{"formula": "NiO2", "sg": "Pnnm", "xc": "r2SCAN+rVV10", "calculated band-gap energy [eV]": 0.00}
{"formula": "Rb2Pt3Se4", "sg": "Fmmm", "xc": "r2SCAN+rVV10", "magnetization M [μB per atom]": 0.00}
{"formula": "Sn2I", "sg": "P-3m1", "xc": "HSE06 with spin-orbit coupling", "E_g (HSE06+SOC) [eV]": 0.00, "signed inversion gap at the HSE06 level (positive if normal, negative if inverted) [eV]": -0.20, "topological energy gap from the HSE06 hybrid functional [eV]": 0.00}
{"formula": "Tl4SrV2O8", "sg": "I41/a", "xc": "r2SCAN+rVV10", "density ρ [g/cc]": 6.72, "decomposition energy ΔE_d (compound minus competing phases) [meV/atom]": 35, "cohesion energy [eV/atom]": 5.03}
{"formula": "Rb2CdTiSe4", "sg": "Fddd", "xc": "HSE06", "calculated band-gap energy [eV]": 3.05}
{"formula": "ZrTi2", "sg": "P6/mmm", "xc": "PBEsol", "magnetization M [μB per atom]": 0.00}
{"formula": "Au2InGa2", "sg": "I4/mmm", "xc": "the learned potential PET-MAD, at its own relaxed structure and not DFT's", "mean atomic volume of the MLFF-optimized structure [Å^3/atom]": 19.58, "formation energy ΔE_f with structures relaxed and evaluated by a machine-learned interatomic potential [eV/atom]": -0.137, "ΔE_MLIP vs. competing phases (all phases MLIP-relaxed) [meV/atom]": 119}
{"formula": "MoH2", "sg": "Fm-3m", "xc": "the learned potential PET-MAD, at its own relaxed structure and not DFT's", "mean atomic volume of the MLFF-optimized structure [Å^3/atom]": 7.06, "formation energy ΔE_f with structures relaxed and evaluated by a machine-learned interatomic potential [eV/atom]": 0.094, "ΔE_MLIP vs. competing phases (all phases MLIP-relaxed) [meV/atom]": 94}